Calculated properties

Q: What does GGA-PBEsol give for anatase titanium(IV) oxide (I4_1/amd) (at 6 gigapascals) (remark: doubtful: it includes the strain energy of another functional's geometry)?
A: The enthalpy relative to the fluorite structure is -169.9 meV/atom.

Q: What does vdW-DF-cx give for anatase hafnium(IV) oxide (at 9 gigapascals) (remark: doubtful: it includes the strain energy of another functional's geometry)?
A: The enthalpy relative to the fluorite structure is 203.2 meV/atom.